Calculated properties

With binary-encounter-Bethe (BEB) theory on Hartree-Fock orbitals with an ωB97M-V threshold, we obtain for gaseous Sn(OH)(OiPr) (name: hydroxo(isopropoxo)tin) (remark: this method missed its lab check) a maximum total ionisation cross section by electron impact of 14.7 Å².

Calculations on gaseous Pd(NH2)(hfac) (name: amido(hexafluoroacetylacetonato)palladium) with PBE0-D3(BJ)//ωB97X-D3(BJ) (remark: not checked against measurements) yield an IE_v of 8.99 eV, an adiabatic ionization energy of 8.21 eV, a vertical first electron affinity of 1.82 eV, an adiabatic electron affinity EA_ad of 2.35 eV and a vertical detachment energy of the anion of 2.93 eV.

Calculations on a V(C)-H(i) pair in 4H-carborundum (h configuration on the C sublattice, M(q = +2) = 1 μ_B, M(q = +1) = 0 μ_B, with the q = +1 state metastable) with HISS (remark: one charge is never the lowest (negative U); such barriers missed their lab check, and real ones can be far lower) yield a ΔE_b for hole capture, q = +1 (classical, from potential energy curves along the configuration coordinate) of 0.04 eV and a Marcus barrier height for hole trapping at the defect with charge +1 of 0.06 eV.

Calculations on the etch step *OH + *OH → *O + H2O(g) (H2O forming from OH and a neighbouring OH; once the site has reacted with 2 HCl) on bare monoclinic ZrO2(001) (1.07 nm² cell) with transition-state theory on HSE06-D3(BJ)//r²SCAN+rVV10 (remark: not checked against measurements; the initial surface may have a lower form; the products lie above the transition state; the surface is metastable, as it has a lower form) yield a common logarithm of the barrier-crossing rate coefficient in s⁻¹ at 25 °C of -7.9, a common logarithm of the barrier-crossing rate coefficient in s⁻¹ at 250 °C of 1.1 and a common logarithm of the barrier-crossing rate coefficient in s⁻¹ at 600 °C of 5.9.

With LAK on r²SCAN geometries, we obtain for an O atom (neighbours Ga at 1.88 Å (which has 4 O), Zn at 1.95 Å (4 O), In at 2.24 Å (5 O); 3.81 Å from the defect) at an O vacancy holding one H (charge -1; as H on metal; the missing O was bonded to 4 In; nearest metals In at 1.9 Å, In at 2.1 Å, In at 2.4 Å, In at 2.9 Å and Ga at 3.5 Å) in In-Ga-Zn oxide (amorphous, 3:2:1 metal atomic ratio) (remark: such values missed their lab check; a learned potential made the glass; it may ionize in a larger cell; metals trap two of the electrons, and in HSE06 such forms are almost never as stable as charge +1) an oxygen-17 quadrupolar coupling C_Q of 5.44 MHz and an EFG tensor asymmetry of 0.70.

With r²SCAN+rVV10, we obtain for the band of the Si-O stretch of O bonded to Hf and Si (mixed with the Hf-O stretch of O bonded to Hf and Si; O-C stretch of CH3 bonded to O; one mode per cell) at the reacting site before the step O-Hf(OMe)3* + H2O → O-Hf(OH)(OMe)2* + MeOH (earlier: Hf(OMe)4 monomer binds at O-H and loses OMe as MeOH) on (101)-oriented alpha-cristobalite SiO2 with 4.9 Q3 Si-OH surface sites per nm² (supercell cross-section 1.6 nm²) an avg. bond length (stretching bonds) of 1.603 Å, an axial component of the bond's Cartesian interatomic force constant of 27.4 eV/Å² and a participation of the named motion in the band of 54 %.

Calculations on the protonolysis reaction Pt(OH)F5(g) + H2O(g) → Pt(OH)2F4(g) + HF(g) with ωB97X-D3(BJ) yield an entropy of the transition state of step 1 in the 2-step triplet path relative to the isolated reactants at 298 K and 1 bar of -119.5 J/(mol K) and a zero-point energy correction to the transition-state enthalpy of step 1 of 2 relative to separated reactants, triplet pathway of -2.4 kJ/mol.

With r²SCAN+rVV10 on r²SCAN geometries, we obtain for an excess Ir atom in non-crystalline ZrO2 (charge state +2, E_F at midgap, averaged over the lowest-energy site of each cell) (remark: not checked against measurements; a learned potential made the glass) a solution energy relative to bulk Ir of 2.52 eV and a solution energy relative to a free iridium atom of -5.06 eV.

With HISS + transition-state theory with a kT/h prefactor, we obtain for a Si3≡Si• dangling bond near the SiO2/Si(001) interface, model 3 (0.8 Å into the Si from interface 2, total charge 0, reaction: Si• + HCl → Si-Cl + H) (remark: one path at one site in one model; the released atom ends up bonded, not free; may include a change elsewhere in the stack; not checked against measurements) a log10(k_rev/s⁻¹) with zero-point energy correction at 125 °C of -1.2 and a log10(k_rev/s⁻¹) with zero-point energy correction at 400 °C of 4.8.

With optB88-vdW//rev-vdW-DF2, we obtain for *Ir(CH2CHCH2)(CO)3 → *Ir(CH2CHCH)(CO)3 + *H on CH2CHCH2*-precovered Ir(211), 2.2 CH2CHCH2* nm⁻² (cell cross-section 1.82 nm^2) (remark: the same calculation in rev-vdW-DF2 missed its lab check on clean surfaces' barriers; it binds differently on the clean surface) a change in transition-state energy from the clean surface, with both energies relative to the gas of 0.14 eV.

Calculations on the reaction Ga* + 3 F* + 3 CF3COOH(g) → Ga vacancy + Ga(CF3COO)3(g) + 3 HF(g) at a top Ga atom (originally bonded to 3 F and 2 O) on fluorinated (010)-oriented beta-phase Ga2O3, fluorine areal density 11.6×10¹⁴ cm⁻² (1.37 nm^2 surface supercell) with RPBE//r²SCAN+rVV10 (remark: r2SCAN+rVV10 missed its lab check on which materials etch; the surface is metastable, as it has a lower form) yield a total reaction energy per atom removed of 2.26 eV.

With LAK on r²SCAN geometries, we obtain for a Zn atom (bonded to 4 O; 3.82 Å from the defect) at an O vacancy holding two H (charge 0; as two H on metals; the missing O was bonded to 3 Ga; nearest metals Ga at 1.9 Å, Ga at 2.1 Å, Ga at 2.6 Å, Ga at 3.0 Å and Ga at 3.4 Å) in amorphous gallium zinc oxide with an atomic Ga:Zn ratio of 5:1 (remark: such values missed their lab check; a learned potential made the glass) a C_Q (e²qQ/h) of ⁶⁷Zn of 39.4 MHz.

Calculations on gaseous NbO(OH)2 (name: dihydroxooxoniobium) with G0W0@ωB97X-D3(BJ)//ωB97X-D3(BJ) (remark: not checked against measurements) yield a binding energy of occupied level 1, counted from the highest, with levels of like energy grouped of 7.9 eV, a binding energy of occupied level 2, counted from the highest, with levels of like energy grouped of 11.9 eV, a binding energy of occupied level 3, counted from the highest, with levels of like energy grouped of 11.9 eV, a binding energy of occupied level 4, counted from the highest, with levels of like energy grouped of 12.2 eV, a binding energy of occupied level 5, counted from the highest, with levels of like energy grouped of 12.8 eV and a binding energy of occupied level 6, counted from the highest, with levels of like energy grouped of 13.7 eV.

Calculations on water attack on the Si-O linkage in the Si(OSiH3)2F-OSiH3 cluster (a model of SiO2), assisted by acetic acid, in aqueous solution (3 extra explicit H2O, [etchant] = 1 M, associative pathway) with PBE0-D3(BJ)/SMD//B3LYP-D4 (remark: this method missed its lab check; the change with temperature is unreliable) yield a log10 of the reaction rate per bond in 1/s from the Eyring equation at 80 °C with 1 M etchant of 1.9.

With r²SCAN ΔSCF on r²SCAN+rVV10 geometries, we obtain for a Si atom (in Cl2HSi; bonded to H and 2 Cl, and to Al of the surface) of reacted SiHCl3 (split into Cl2HSi (on Al) and Cl (on Al)) on pristine Al(111) (adsorption density 0.91 nm⁻²) (remark: its lab check passed, but had no case like this; other products may be lower) an E_B(Si 2p3/2) (E_F = 0, calibrated to one experimental line) of 101.06 eV.

Calculations on cation-deficient wurtzite Zn0.67Mg0.33O with 4.17% of cation sites vacant to compensate Al on 8.33% of cation sites (zero stress, one Zn26Mg16Al4O48 SQS supercell, coherent switching path through the planar layered-hexagonal structure) with DFT-r2SCAN yield a P_s = ΔP/2 along the c axis of 75.4 μC cm⁻².

With DFT-HSE06, we obtain for a C(i)-F(i) pair in elemental silicon (μ_tot(q = 0) = 1 μB, μ_tot(q = -1) = 0 μB) a mass-weighted atomic displacement between the relaxed 0 and -1 charge states of 0.83 amu^½ Å and a largest atomic displacement between the 0 and -1 charge states of 0.06 Å.

With ωB97M-V/SMD//B3LYP-D4 with no outer waters, we obtain for complex formation in water (C2H4NO2⁻ + [Al(H2O)6]³⁺ ⇌ [Al(C2H4NO2)(H2O)4]²⁺ + 2 H2O) (ligand, in any protonation state: glycinate) (remark: this method missed its lab check; the method's mean absolute error on like measurements is 9.3 log units) a binding constant expressed as log10 K at 25 °C of 19.6 and a standard Gibbs free energy of reaction at 25 °C of -111.6 kJ/mol.

With r²SCAN with semicore states, we obtain for an O atom (bonded to 3 In at 2.03 to 2.18 Å) in amorphous indium zinc oxide with an atomic In:Zn ratio of 2:1 (undefected host, quenched structure no. 5) (remark: such values missed their lab check; a learned potential made the glass) an oxygen-17 quadrupolar coupling C_Q of 2.60 MHz.

Calculations on a Fe(Ga)-Li(Ga) pair in gallium mononitride (charge 0, spin 5/2, about C1 symmetry, nucleus: Ga with 4 N at 1.93 to 1.96 Å, 3.2 Å from the atom with the most spin) with r²SCAN on HSE06 geometries (remark: the ground state is unsure; may be spin-contaminated; the isotropic part lacks core polarization; in a test radical the isotropic part was over 25% off the all-electron value) yield a ⁶⁹Ga isotropic hyperfine coupling of 18.0 MHz and a ⁶⁹Ga anisotropic hyperfine parameter b (A∥ = a + 2b) of 2.11 MHz.

With r²SCAN+rVV10 on rev-vdW-DF2 geometries, we obtain for an ordered monolayer of the amine C6H7N (R-NH2 → RNH2*, R = phenyl) on uncoated rutile-phase GeO2(110) (remark: not checked against measurements; sensitive to the slab's thickness; a small difference, which magnifies errors; at one density or more, not every molecule is bonded to the surface) a grafting energy per additional molecule between grafting densities of 2.80 and 3.74 nm⁻² (negative = favourable) of -0.9 eV and a grafting energy per additional molecule between grafting densities of 3.74 and 4.20 nm⁻² (negative = favourable) of -0.4 eV.

Calculations on Ru at the coincidence interface of Ir(111) with bcc Ta(110) (one solute atom per 0.77 nm², matched at 6:5 surface cells, rotated by 19.5°, Ta strained by 0.8% and -1.3%) with DFT-r2SCAN (remark: not checked against measurements; an idealized interface, with no sites tried inside the Ta; the conductor would break within itself first) yield an E_seg^FS (solute on the Ta fracture surface vs. substitutional in bulk Ir, negative if bound) of -0.09 eV.

With transition-state theory on RPBE with PBEsol's prefactor, we obtain for a single Rh adatom on Rh(111) with 25% of the surface-layer atoms replaced by Sb (remark: not checked against measurements; the added element's arrangement is assumed; only a scale, as the barrier is under 3 kT) a hopping rate per path in the easiest direction at 400 °C of 1.2e+11 s⁻¹.

With DFT-r2SCAN, we obtain for an O atom (bonded to 4 In; 3.37 Å from the defect) at an O vacancy holding one H (charge -1; as H on metal; the missing O was bonded to 2 Ga; nearest metals Ga at 1.4 Å, Ga at 1.7 Å, Ga at 2.6 Å, In at 2.9 Å and In at 3.5 Å) in amorphous indium gallium oxide with an atomic In:Ga ratio of 1:2 (remark: not checked against measurements; a learned potential made the glass; metals trap two of the electrons, and in HSE06 such forms are almost never as stable as charge +1; without the cell's charged background, about 0.2 eV higher per unit of positive charge; with the core hole its sign may differ) an initial-state O 1s binding energy relative to the average for oxygen in the defect-free film of -0.01 eV and a defect-induced initial-state shift in the O 1s binding energy of the same atom of -0.11 eV.

Calculations on a Ga dangling bond (backed by three N) with added Cl near the interface of SiO2 on GaN(1-100) (0.6 Å into the GaN from interface 1) with DFT-HSE06 (remark: one site in one model; the site was built around H, so may be tight; a lower structure may be missing; not checked against measurements) yield an E_pass (vs. Cl2 molecules, E_F at GaN midgap, exothermic if negative) of -0.36 eV and a ΔE_pass for HCl → 1/2 H2 passivation (exothermic < 0), E_F at midgap of GaN of 0.62 eV.

Calculations on the gas-phase protolysis Pt(CH3)2Cp(OH) + H2O → Pt(CH3)Cp(OH)2 + CH4 with ωB97X-D3(BJ) yield a distance between the Pt and C atoms of the reacting bond in the first reactant of 2.04 Å, a MBO of the reacting Pt–C bond in reactant 1 of 0.93, a Hirshfeld partial charge on the Pt atom of the first reactant of 0.53 e, an internuclear distance of the reacting H–O bond in the second reactant of 0.96 Å and a Mayer bond order of the second reactant's reacting hydrogen–oxygen bond of 1.00.

Calculations on a free-standing (110) slab, 1.6 nm thick, of ditantalum silicide (I4/mcm) (slab of 15 atomic layers cleaved to leave Ta 0.75 Å above the underlying Si plane on each face) with PBEsol on rescaled r²SCAN geometries yield a DOS at E_F of 0.750 states/(eV atom).

With r²SCAN+rVV10, we obtain for the reaction O-H* + O-Ta(OH)4* → (O)2Ta(OH)3* + H2O (condensation; following O-H* + TaCl5 → O-TaCl4* + HCl and then O-TaCl4* + H2O → O-TaCl3(OH)* + HCl and then O-TaCl3(OH)* + H2O → O-TaCl2(OH)2* + HCl and then O-TaCl2(OH)2* + H2O → O-TaCl(OH)3* + HCl and then O-TaCl(OH)3* + H2O → O-Ta(OH)4* + HCl; the grafted Ta is bonded to one O and two OH of the surface) on hydroxylated Al2O3(0001) of the α phase, with 15.3 bridging OH groups per nm² (slab area 1.37 nm² per cell) (remark: not checked against measurements) an energy of the separated products relative to the initial state of 0.85 eV, a reaction energy to the separated products, at the best site found of 0.48 eV, a reaction energy to the adsorbed products, before desorption of 0.42 eV and an energy change on desorption of the product molecule (adsorbed → gas) of 0.43 eV.

With HSE06 on r²SCAN geometries, we obtain for an O atom (bonded to 1 Ga and 2 Zn; to 1 Ga and 3 Zn without the defect; 2.71 Å from the defect) at an O vacancy (charge +2; the missing O was bonded to 2 Ga and 1 Zn; nearest metals Zn at 2.1 Å, Ga at 2.1 Å, Ga at 2.5 Å, Ga at 3.1 Å and Ga at 3.7 Å) in amorphous gallium zinc oxide with an atomic Ga:Zn ratio of 1:1 (remark: such values missed their lab check; a learned potential made the glass; includes a lasting rearrangement of the glass) an oxygen-17 quadrupolar coupling C_Q of 4.82 MHz.

Calculations on Te(O) in bixbyite diindium trioxide (Ia-3) (μ_tot(q = +2) = 0 μB, μ_tot(q = +1) = 1 μB) with DFT-r2SCAN (remark: one charge is never the lowest (negative U); from an extrapolated curve; such barriers missed their lab check, and real ones can be far lower) yield an E_b,n (classical, CC diagram, q = +2 before capture) of 0.18 eV and a Marcus activation energy for electron capture by the defect in charge state +2 of 0.18 eV.

Calculations on CO2 adsorbed on the clean β-Si3N4(0001) surface (coverage 0.67 × 10¹⁴ cm⁻², molecular state) with rev-vdW-DF2//r²SCAN+rVV10 (remark: not checked against measurements; the surface is metastable, as it has a lower form) yield an E_slab+ads − E_slab − E_ads,free of -3.32 eV.

Calculations on Cl interstitial in amorphous In-Ga-Zn-O (In:Ga:Zn = 2:1:2) with DFT-HSE06 (remark: a learned potential made the glass; not checked against measurements; a lower hop is often missed; one hop doesn't show how mobile it is) yield a standard deviation over sites of the lowest single-hop barrier for Cl migration, charge -1 of 0.38 eV.